Computed values

With LDA, we obtain for the (100) surface plane of Zr2Si (#140) (13.1 Å film) (remark: doubtful: it includes the strain energy of another functional's geometry) a surface energy per unit area of 2.75 J/m2.